Calculated properties

When the dissociation of adsorbed RuCl4 into adsorbed RuCl3 and Cl on Zn-precovered Ru(0001) (15.7 Zn atoms per nm²) (surface cell area 1.02 nm²) is calculated with rev-vdW-DF2 (remark: this method missed its lab check on clean surfaces' barriers), the energy barrier for the surface reaction from the adsorbed initial state is 0.65 eV, the transition-state energy relative to the gas-phase reactant is -3.14 eV and the transition-state destabilisation relative to the clean surface, both energies referenced to the gas (positive = less stable) is 2.77 eV.
We ran RPBE//rev-vdW-DF2 on the reaction Rh(cod)(Cp)* → Rh(cod)* + (Cp)* on Rh(211) precovered with 1.1 (Cp) per nm² (1.78 nm² cell, cod: 1,5-cyclooctadiene) (remark: an adsorbate's ring lies on the surface, and has nearly left its metal; the reactant is unbound in this method, so this means little) and found that its energy barrier for the surface reaction from the adsorbed initial state is 0.15 eV.
When the reaction Ir(hfac)(CO)2* → Ir(CF3C(O)CC(CF3)O)(CO)2* + H* on Ir(111) precovered with 5.0 O per nm² (1.61 nm² cell, hfac: hexafluoroacetylacetonate) is calculated with optB88-vdW//rev-vdW-DF2 (remark: the same calculation in rev-vdW-DF2 missed its lab check on clean surfaces' barriers; the barrier may be far too high, as the path may not begin at the reactant's lowest pose), the energy barrier for the surface reaction from the adsorbed initial state is 1.47 eV, the transition-state energy relative to the gas-phase reactant is -1.03 eV and the transition-state destabilisation relative to the clean surface, both energies referenced to the gas (positive = less stable) is 0.63 eV.
When the dissociation of adsorbed HI into adsorbed H and I on Mo(110) with 4.5 preadsorbed N(CH<sub>3</sub>)<sub>2</sub> per nm² (1.12 nm² cell) is calculated with r2SCAN+rVV10//rev-vdW-DF2 (remark: the same calculation in rev-vdW-DF2 missed its lab check on clean surfaces' barriers; the layer rearranges into a higher form than its reference, and a lower one may exist; the saddle is mainly another motion than the bond's breaking), the energy barrier for the surface reaction from the adsorbed initial state is 0.26 eV and the E<sub>a</sub> of the reverse step, with the products adsorbed apart as the reference is 2.90 eV.
We ran r2SCAN+rVV10//rev-vdW-DF2 on loss of one H atom from adsorbed AlH(CH<sub>3</sub>)<sub>2</sub>Cl to the surface, forming Al(CH<sub>3</sub>)<sub>2</sub>Cl* and H*, on Al-terminated NiAl(100) (remark: the same calculation in rev-vdW-DF2 missed its lab check; a bond is so stretched that an adsorbate may be little more than its pieces) and found that its energy barrier for the surface reaction from the adsorbed initial state is 0.70 eV.
When RuF5* → RuF4* + F* on the Al-terminated RuAl(100) surface with 4.7 C2H5/nm² preadsorbed (surface cell area 1.07 nm²) is calculated with optB88-vdW//rev-vdW-DF2 (remark: the same calculation in rev-vdW-DF2 missed its lab check on clean surfaces' barriers; the layer rearranges into a higher form than its reference, and a lower one may exist; it may split as it lands), the energy barrier for the surface reaction from the adsorbed initial state is 0.82 eV.
When loss of one H atom from adsorbed CHNH<sub>2</sub> to the surface, forming CNH<sub>2</sub>* and H*, on Al-terminated Ni<sub>2</sub>Al<sub>3</sub>(10-11) is calculated with r2SCAN+rVV10//rev-vdW-DF2 (remark: the same calculation in rev-vdW-DF2 missed its lab check), the energy barrier for the surface reaction from the adsorbed initial state is 1.43 eV.
We ran r2SCAN+rVV10//rev-vdW-DF2 on the SiCl<sub>2</sub>SiCl<sub>3</sub>–Cl bond-breaking step Si<sub>2</sub>Cl<sub>6</sub>* → SiCl<sub>2</sub>SiCl<sub>3</sub>* + Cl* on Si-terminated CoSi<sub>2</sub>(111) with 0.7 iPr-dad nm⁻² preadsorbed (1.49 nm² cell, iPr-dad: 1,4-diisopropyl-1,4-diazabutadiene) (remark: the same calculation in rev-vdW-DF2 missed its lab check on clean surfaces' barriers) and found that its energy barrier for the surface reaction from the adsorbed initial state is 1.02 eV and its transition-state energy relative to the gas-phase reactant is 0.33 eV.